{"formula": "trigonal TlBaO6I", "sg": "P312, #149", "xc": "hybrid DFT (HSE06)", "electron effective mass m* [m₀]": 0.46}
{"formula": "KNa2P", "sg": "Fm-3m", "xc": "HSE12", "electron effective mass m* [m₀]": 0.16}